Calculated properties

## 8-formula-unit BaTiO3 perovskite supercell with 6 Ca substituted for Ba and 6 Hf for Ti, monoclinic Cc, single special quasirandom structure at zero stress, pseudocubic axes a ≤ b ≤ c
PBEsol on r²SCAN+rVV10 geometries results
remark: not checked against measurements
mean Born effective charge Z*_aa of Ba: 2.68 e
bb component of the Born effective charge tensor averaged over Ba sites: 2.68 e
site-averaged BEC of Ba along c: 2.76 e
mean Born effective charge Z*_aa of Ca: 2.51 e
bb component of the Born effective charge tensor averaged over Ca sites: 2.51 e
site-averaged BEC of Ca along c: 2.49 e